Relaxed structures from a DFT study of interstitial Na at the Lomer edge dislocation in Ge (Fd-3m)

They can include metastable forms and reference structures, such as a clean host or a free molecule. Learned potentials proposed many of the starting structures, and made any amorphous part.

The defect in the dipole's cell (Ge560Na, charge +1), relaxed in r2SCAN:
561
Lattice="19.962 -20.1924 -2.0262 19.9653 20.1924 1.9898 0 0 16.0607" pbc="T T T"
Ge 20.05 -18.035 -0.018
Ge 22.154 -16.591 -0.021
Ge 18.174 -16.548 -0.018
Ge 20.487 -12.273 -0.019
Ge 24.499 -12.274 -0.024
Ge 16.585 -12.211 -0.014
Ge 12.657 -12.087 -0.012
Ge 26.569 -10.852 -0.026
Ge 10.644 -10.762 -0.01
Ge 14.66 -10.765 -0.014
Ge 18.557 -10.795 -0.016
Ge 22.497 -10.824 -0.023
Ge 8.646 -6.772 -0.008
Ge 12.639 -6.772 -0.012
Ge 16.512 -6.612 -0.015
Ge 20.379 -6.506 -0.026
Ge 24.425 -6.462 -0.025
Ge 28.57 -6.324 -0.031
Ge 32.678 -6.323 -0.034
Ge 10.642 -5.474 -0.01
Ge 6.783 -5.264 -0.008
Ge 14.502 -5.266 -0.013
Ge 18.346 -5.059 -0.019
Ge 22.322 -5.055 -0.04
Ge 26.409 -4.98 -0.041
Ge 34.828 -4.96 -0.034
Ge 30.628 -4.799 -0.045
Ge 9.396 -1.312 -0.01
Ge 11.886 -1.312 -0.011
Ge 5.637 -0.822 -0.004
Ge 15.641 -0.82 -0.017
Ge 1.609 -0.746 -0.002
Ge 19.667 -0.743 -0.026
Ge 23.696 -0.686 -0.04
Ge 37.501 -0.692 -0.036
Ge 33.402 -0.552 -0.038
Ge 19.689 -19.443 1.99
Ge 22.334 -15.158 1.987
Ge 18.356 -15.132 1.991
Ge 20.394 -13.699 1.988
Ge 24.424 -13.74 1.984
Ge 16.52 -13.58 1.994
Ge 10.644 -9.426 1.997
Ge 14.659 -9.426 1.994
Ge 18.555 -9.402 1.992
Ge 22.496 -9.373 1.985
Ge 26.571 -9.349 1.982
Ge 30.614 -9.342 1.979
Ge 8.631 -8.102 1.999
Ge 12.655 -8.102 1.995
Ge 16.583 -7.981 1.993
Ge 20.484 -7.924 1.989
Ge 24.5 -7.927 1.984
Ge 28.587 -7.837 1.98
Ge 10.64 -4.174 1.998
Ge 6.869 -3.904 1.999
Ge 14.409 -3.906 1.996
Ge 22.043 -3.667 1.987
Ge 18.142 -3.646 1.99
Ge 26.292 -3.551 1.982
Ge 34.972 -3.501 1.976
Ge 30.7 -3.295 1.979
Ge 8.869 -2.598 1.998
Ge 12.41 -2.599 1.997
Ge 5.194 -2.218 2.003
Ge 16.078 -2.216 1.992
Ge 23.929 -2.191 1.986
Ge 20.001 -2.145 1.989
Ge 37.16 -2.109 1.972
Ge 28.372 -2.043 1.984
Ge 33.014 -1.965 1.976
Na 26.042 -0.603 1.983
Ge 8.274 1.97 2.001
Ge 13.008 1.972 1.994
Ge 4.106 2.112 2.005
Ge 17.175 2.115 1.99
Ge 21.19 2.164 1.987
Ge 36.066 2.223 1.974
Ge 25.128 2.264 1.985
Ge 28.834 2.589 1.979
Ge 32.392 2.611 1.979
Ge 10.64 3.24 1.998
Ge 6.303 3.495 2.001
Ge 14.977 3.497 1.994
Ge 19.086 3.608 1.99
Ge 23.052 3.667 1.987
Ge 26.839 3.912 1.981
Ge 34.393 3.914 1.977
Ge 30.605 4.171 1.979
Ge 8.621 7.824 1.999
Ge 12.672 7.825 1.996
Ge 16.754 7.921 1.993
Ge 20.763 7.93 1.988
Ge 24.667 7.987 1.983
Ge 28.598 8.106 1.981
Ge 10.647 9.331 1.997
Ge 14.684 9.342 1.994
Ge 18.752 9.375 1.991
Ge 22.694 9.405 1.985
Ge 26.593 9.429 1.983
Ge 24.738 13.585 1.983
Ge 16.837 13.738 1.993
Ge 20.865 13.702 1.989
Ge 22.902 15.136 1.987
Ge 18.925 15.16 1.99
Ge 20.05 -18.035 3.998
Ge 22.154 -16.591 3.994
Ge 18.174 -16.548 3.998
Ge 20.487 -12.273 3.997
Ge 24.499 -12.273 3.991
Ge 16.585 -12.211 4.002
Ge 12.656 -12.087 4.002
Ge 26.569 -10.852 3.99
Ge 10.645 -10.761 4.005
Ge 14.66 -10.765 4.001
Ge 18.558 -10.794 4
Ge 22.497 -10.824 3.994
Ge 8.646 -6.772 4.007
Ge 12.639 -6.772 4.003
Ge 16.512 -6.612 4.002
Ge 20.379 -6.505 4.002
Ge 24.425 -6.462 3.993
Ge 28.57 -6.324 3.992
Ge 32.679 -6.323 3.99
Ge 10.642 -5.474 4.005
Ge 6.783 -5.264 4.007
Ge 14.502 -5.265 4.003
Ge 18.346 -5.059 4
Ge 22.322 -5.055 4.014
Ge 26.409 -4.979 4.006
Ge 34.827 -4.959 3.985
Ge 30.628 -4.799 4.003
Ge 9.396 -1.312 4.006
Ge 11.886 -1.312 4.005
Ge 5.637 -0.822 4.011
Ge 15.641 -0.82 4.001
Ge 1.609 -0.746 4.013
Ge 19.667 -0.743 4.005
Ge 23.696 -0.686 4.013
Ge 37.501 -0.692 3.98
Ge 33.402 -0.552 3.989
Ge 7.864 0.555 4.009
Ge 13.415 0.557 4.002
Ge 3.763 0.695 4.013
Ge 17.513 0.7 3.999
Ge 21.545 0.76 3.998
Ge 35.628 0.827 3.982
Ge 29.395 1.33 3.997
Ge 31.881 1.325 3.989
Ge 10.644 4.775 4.006
Ge 6.435 4.957 4.009
Ge 14.852 4.958 4.002
Ge 18.914 5.041 3.998
Ge 22.889 5.079 3.996
Ge 26.747 5.275 3.989
Ge 34.474 5.27 3.987
Ge 30.61 5.475 3.987
Ge 8.592 6.306 4.007
Ge 12.694 6.307 4.004
Ge 16.822 6.456 4.001
Ge 20.849 6.506 3.998
Ge 24.735 6.618 3.991
Ge 28.615 6.777 3.99
Ge 32.607 6.774 3.984
Ge 14.691 10.845 4.003
Ge 18.758 10.825 3.999
Ge 22.697 10.798 3.993
Ge 26.593 10.769 3.99
Ge 24.669 12.215 3.991
Ge 16.756 12.273 4.001
Ge 20.767 12.275 3.996
Ge 12.678 12.358 4.004
Ge 19.11 16.592 3.998
Ge 23.087 16.552 3.995
Ge 21.212 18.039 3.995
Ge 27.937 -0.58 4.066
Ge 25.555 0.914 4.113
Ge 19.687 -19.443 6.005
Ge 22.334 -15.158 6.002
Ge 18.356 -15.132 6.006
Ge 20.394 -13.699 6.003
Ge 24.424 -13.74 5.999
Ge 16.52 -13.58 6.01
Ge 10.645 -9.424 6.012
Ge 14.659 -9.425 6.009
Ge 18.553 -9.403 6.009
Ge 22.496 -9.373 6.002
Ge 26.57 -9.348 5.998
Ge 30.614 -9.342 5.996
Ge 8.632 -8.101 6.014
Ge 12.656 -8.101 6.011
Ge 16.584 -7.981 6.009
Ge 20.482 -7.928 6.01
Ge 24.498 -7.926 6.003
Ge 28.587 -7.837 6.001
Ge 10.643 -4.173 6.013
Ge 6.87 -3.904 6.015
Ge 14.416 -3.905 6.011
Ge 18.163 -3.642 6.006
Ge 22.147 -3.601 6.007
Ge 26.272 -3.5 6.002
Ge 34.962 -3.497 5.993
Ge 30.641 -3.258 6.007
Ge 8.871 -2.598 6.014
Ge 12.415 -2.6 6.013
Ge 5.194 -2.218 6.018
Ge 16.091 -2.217 6.008
Ge 20.039 -2.155 6.008
Ge 24.066 -2.116 6.009
Ge 37.156 -2.11 5.988
Ge 28.273 -2.012 6.044
Ge 32.994 -1.971 5.995
Ge 8.274 1.97 6.016
Ge 13.009 1.972 6.01
Ge 4.107 2.112 6.021
Ge 17.175 2.116 6.008
Ge 21.189 2.162 6.009
Ge 36.067 2.224 5.991
Ge 28.839 2.606 6.004
Ge 32.389 2.609 6.001
Ge 10.64 3.24 6.013
Ge 6.303 3.495 6.016
Ge 14.978 3.497 6.01
Ge 19.087 3.608 6.007
Ge 23.042 3.676 6.014
Ge 26.845 3.926 6.004
Ge 34.391 3.911 5.995
Ge 30.612 4.179 5.998
Ge 8.621 7.824 6.015
Ge 12.672 7.825 6.012
Ge 16.754 7.922 6.009
Ge 20.763 7.93 6.005
Ge 24.668 7.988 6
Ge 28.599 8.109 5.997
Ge 10.646 9.331 6.014
Ge 14.684 9.342 6.011
Ge 18.752 9.376 6.007
Ge 22.694 9.405 6
Ge 26.594 9.43 5.998
Ge 24.738 13.585 5.998
Ge 16.837 13.738 6.009
Ge 20.865 13.702 6.004
Ge 22.902 15.136 6.002
Ge 18.925 15.16 6.005
Ge 25.124 2.29 6.092
Ge 20.05 -18.035 8.012
Ge 22.154 -16.591 8.009
Ge 18.173 -16.549 8.012
Ge 20.487 -12.273 8.012
Ge 24.499 -12.274 8.007
Ge 16.586 -12.21 8.017
Ge 12.659 -12.084 8.018
Ge 26.568 -10.852 8.005
Ge 10.649 -10.756 8.021
Ge 14.662 -10.763 8.017
Ge 18.558 -10.795 8.016
Ge 22.497 -10.825 8.009
Ge 8.647 -6.772 8.022
Ge 12.641 -6.771 8.019
Ge 16.515 -6.61 8.017
Ge 20.389 -6.494 8.012
Ge 24.424 -6.456 8.008
Ge 28.562 -6.313 8.005
Ge 32.671 -6.317 8.004
Ge 10.643 -5.474 8.021
Ge 6.784 -5.264 8.023
Ge 14.505 -5.265 8.018
Ge 18.35 -5.059 8.014
Ge 22.331 -5.039 8.012
Ge 26.4 -4.965 8.008
Ge 34.824 -4.959 8
Ge 30.62 -4.791 8.011
Ge 9.398 -1.311 8.021
Ge 11.889 -1.312 8.02
Ge 5.637 -0.822 8.026
Ge 15.647 -0.821 8.015
Ge 1.608 -0.746 8.028
Ge 19.678 -0.746 8.014
Ge 23.717 -0.695 8.013
Ge 37.498 -0.692 7.995
Ge 27.842 -0.555 8.017
Ge 33.397 -0.552 8.001
Ge 7.865 0.555 8.024
Ge 13.419 0.556 8.017
Ge 3.763 0.694 8.028
Ge 17.521 0.697 8.013
Ge 21.561 0.75 8.012
Ge 25.599 0.814 8.029
Ge 35.624 0.826 7.997
Ge 29.371 1.313 8.006
Ge 31.863 1.314 8.003
Ge 10.644 4.775 8.021
Ge 6.435 4.957 8.024
Ge 14.852 4.958 8.018
Ge 18.914 5.041 8.015
Ge 22.887 5.082 8.022
Ge 26.752 5.283 8.012
Ge 34.475 5.271 8.002
Ge 30.613 5.482 8.005
Ge 8.592 6.306 8.022
Ge 12.694 6.307 8.02
Ge 16.823 6.456 8.016
Ge 20.848 6.508 8.016
Ge 24.735 6.619 8.007
Ge 28.618 6.784 8.008
Ge 32.61 6.778 8.001
Ge 14.691 10.844 8.019
Ge 18.757 10.827 8.014
Ge 22.697 10.799 8.008
Ge 26.594 10.77 8.005
Ge 24.669 12.216 8.006
Ge 16.755 12.274 8.017
Ge 20.767 12.276 8.011
Ge 12.678 12.356 8.024
Ge 19.108 16.593 8.014
Ge 23.087 16.553 8.01
Ge 21.21 18.039 8.01
Ge 19.687 -19.443 10.02
Ge 22.334 -15.158 10.017
Ge 18.356 -15.132 10.02
Ge 20.394 -13.7 10.018
Ge 24.424 -13.74 10.014
Ge 16.519 -13.581 10.023
Ge 10.646 -9.424 10.029
Ge 14.66 -9.425 10.025
Ge 18.557 -9.4 10.022
Ge 22.497 -9.371 10.016
Ge 26.57 -9.347 10.012
Ge 30.612 -9.339 10.009
Ge 8.632 -8.101 10.03
Ge 12.657 -8.1 10.027
Ge 16.585 -7.98 10.024
Ge 20.485 -7.922 10.019
Ge 24.499 -7.924 10.014
Ge 28.584 -7.833 10.011
Ge 10.644 -4.173 10.028
Ge 6.871 -3.904 10.03
Ge 14.418 -3.905 10.026
Ge 18.166 -3.641 10.02
Ge 22.149 -3.602 10.017
Ge 26.269 -3.497 10.013
Ge 34.958 -3.496 10.006
Ge 30.621 -3.244 10.01
Ge 8.872 -2.598 10.029
Ge 12.415 -2.6 10.028
Ge 5.194 -2.218 10.034
Ge 16.093 -2.218 10.022
Ge 20.043 -2.155 10.02
Ge 24.067 -2.117 10.017
Ge 37.154 -2.11 10.002
Ge 28.243 -1.978 10.014
Ge 32.987 -1.971 10.006
Ge 8.274 1.97 10.031
Ge 13.011 1.971 10.024
Ge 4.107 2.112 10.035
Ge 17.18 2.114 10.02
Ge 21.199 2.161 10.017
Ge 25.154 2.23 10.015
Ge 36.066 2.223 10.004
Ge 28.839 2.605 10.009
Ge 32.386 2.603 10.01
Ge 10.641 3.239 10.028
Ge 6.303 3.495 10.031
Ge 14.981 3.496 10.024
Ge 19.093 3.605 10.02
Ge 23.073 3.648 10.017
Ge 26.837 3.91 10.011
Ge 34.388 3.907 10.008
Ge 30.613 4.177 10.01
Ge 8.62 7.824 10.03
Ge 12.672 7.825 10.027
Ge 16.753 7.922 10.024
Ge 20.76 7.935 10.018
Ge 24.668 7.99 10.014
Ge 28.602 8.116 10.012
Ge 10.646 9.33 10.029
Ge 14.684 9.341 10.026
Ge 18.749 9.378 10.022
Ge 22.694 9.407 10.016
Ge 26.594 9.433 10.013
Ge 24.738 13.586 10.014
Ge 16.835 13.74 10.024
Ge 20.864 13.702 10.019
Ge 22.902 15.136 10.017
Ge 18.924 15.16 10.021
Ge 20.05 -18.035 12.027
Ge 22.154 -16.591 12.024
Ge 18.174 -16.549 12.027
Ge 20.487 -12.273 12.026
Ge 24.499 -12.274 12.021
Ge 16.585 -12.212 12.03
Ge 12.656 -12.088 12.034
Ge 26.568 -10.852 12.019
Ge 10.645 -10.761 12.036
Ge 14.66 -10.765 12.032
Ge 18.557 -10.796 12.028
Ge 22.497 -10.825 12.022
Ge 8.647 -6.772 12.038
Ge 12.641 -6.771 12.034
Ge 16.515 -6.61 12.031
Ge 20.388 -6.494 12.025
Ge 24.424 -6.456 12.021
Ge 28.562 -6.313 12.017
Ge 32.672 -6.317 12.012
Ge 10.643 -5.474 12.036
Ge 6.784 -5.264 12.038
Ge 14.505 -5.265 12.034
Ge 18.35 -5.058 12.028
Ge 22.331 -5.039 12.023
Ge 26.4 -4.964 12.017
Ge 34.824 -4.959 12.013
Ge 30.62 -4.791 12.009
Ge 9.398 -1.311 12.036
Ge 11.889 -1.312 12.035
Ge 5.637 -0.822 12.041
Ge 15.647 -0.821 12.029
Ge 1.608 -0.746 12.043
Ge 19.678 -0.745 12.026
Ge 23.718 -0.695 12.021
Ge 37.498 -0.692 12.009
Ge 27.841 -0.555 12.011
Ge 33.397 -0.552 12.011
Ge 7.865 0.555 12.039
Ge 13.419 0.556 12.032
Ge 3.762 0.694 12.043
Ge 17.521 0.697 12.027
Ge 21.561 0.75 12.022
Ge 25.599 0.814 12.002
Ge 35.624 0.826 12.011
Ge 29.371 1.313 12.013
Ge 31.863 1.314 12.016
Ge 10.644 4.774 12.036
Ge 6.435 4.956 12.039
Ge 14.852 4.958 12.031
Ge 18.915 5.041 12.026
Ge 22.887 5.081 12.012
Ge 26.752 5.283 12.011
Ge 34.474 5.27 12.013
Ge 30.613 5.481 12.015
Ge 8.592 6.306 12.037
Ge 12.694 6.306 12.034
Ge 16.823 6.455 12.03
Ge 20.848 6.507 12.022
Ge 24.735 6.619 12.02
Ge 28.618 6.784 12.016
Ge 32.61 6.777 12.015
Ge 14.691 10.844 12.033
Ge 18.757 10.827 12.03
Ge 22.697 10.799 12.023
Ge 26.594 10.77 12.021
Ge 24.669 12.216 12.022
Ge 16.755 12.274 12.032
Ge 20.767 12.276 12.026
Ge 12.678 12.356 12.034
Ge 19.106 16.593 12.029
Ge 23.087 16.553 12.025
Ge 21.21 18.039 12.025
Ge 25.125 2.29 13.939
Ge 19.689 -19.443 14.035
Ge 22.334 -15.158 14.032
Ge 18.355 -15.132 14.036
Ge 20.394 -13.699 14.033
Ge 24.424 -13.74 14.029
Ge 16.52 -13.58 14.038
Ge 10.644 -9.426 14.043
Ge 14.659 -9.426 14.039
Ge 18.553 -9.404 14.035
Ge 22.495 -9.374 14.03
Ge 26.57 -9.348 14.027
Ge 30.614 -9.342 14.023
Ge 8.632 -8.102 14.045
Ge 12.655 -8.102 14.041
Ge 16.583 -7.981 14.038
Ge 20.481 -7.928 14.029
Ge 24.498 -7.926 14.026
Ge 28.587 -7.837 14.021
Ge 10.643 -4.173 14.043
Ge 6.87 -3.904 14.045
Ge 14.416 -3.904 14.041
Ge 18.164 -3.641 14.034
Ge 22.147 -3.601 14.027
Ge 26.273 -3.5 14.024
Ge 34.962 -3.497 14.02
Ge 30.641 -3.258 14.012
Ge 8.871 -2.598 14.043
Ge 12.415 -2.599 14.043
Ge 5.194 -2.218 14.049
Ge 16.091 -2.217 14.037
Ge 20.04 -2.155 14.032
Ge 24.066 -2.116 14.025
Ge 37.156 -2.11 14.017
Ge 28.273 -2.011 13.984
Ge 32.994 -1.971 14.017
Ge 8.274 1.97 14.046
Ge 13.009 1.972 14.039
Ge 17.175 2.116 14.034
Ge 21.189 2.162 14.025
Ge 36.067 2.223 14.018
Ge 28.839 2.606 14.014
Ge 32.389 2.608 14.018
Ge 10.64 3.239 14.043
Ge 6.303 3.495 14.046
Ge 14.978 3.497 14.039
Ge 19.087 3.608 14.034
Ge 23.042 3.676 14.02
Ge 26.846 3.926 14.019
Ge 34.391 3.911 14.021
Ge 30.612 4.179 14.021
Ge 8.62 7.824 14.044
Ge 12.672 7.824 14.041
Ge 16.754 7.921 14.038
Ge 20.763 7.93 14.032
Ge 24.668 7.988 14.028
Ge 28.599 8.109 14.026
Ge 10.646 9.33 14.042
Ge 14.685 9.341 14.04
Ge 18.752 9.375 14.036
Ge 22.694 9.405 14.03
Ge 26.594 9.43 14.028
Ge 24.738 13.586 14.029
Ge 16.835 13.74 14.039
Ge 20.864 13.702 14.035
Ge 22.902 15.136 14.032
Ge 18.924 15.16 14.035
Ge 4.107 2.112 14.051
Ge 25.555 0.915 15.917
Ge 27.935 -0.58 15.963
Ge 13.415 0.557 16.047
Ge 17.513 0.7 16.042
Ge 21.544 0.761 16.037
Ge 35.628 0.827 16.026
Ge 29.395 1.33 16.022
Ge 31.881 1.325 16.03
Ge 14.852 4.958 16.047
Ge 18.914 5.041 16.042
Ge 22.889 5.079 16.037
Ge 26.748 5.275 16.034
Ge 34.474 5.27 16.029
Ge 30.61 5.475 16.033
Ge 12.694 6.307 16.049
Ge 16.823 6.456 16.046
Ge 20.849 6.506 16.041
Ge 24.735 6.618 16.036
Ge 28.615 6.778 16.033
Ge 32.607 6.774 16.032
Ge 14.692 10.843 16.046
Ge 18.758 10.825 16.044
Ge 22.697 10.798 16.038
Ge 26.594 10.769 16.036
Ge 24.669 12.215 16.037
Ge 16.756 12.273 16.045
Ge 20.767 12.275 16.041
Ge 12.679 12.356 16.045
Ge 19.108 16.593 16.043
Ge 23.087 16.553 16.041
Ge 21.21 18.039 16.041
Ge 7.864 0.555 16.054
Ge 3.763 0.695 16.058
Ge 10.643 4.775 16.051
Ge 6.435 4.957 16.054
Ge 8.592 6.306 16.052
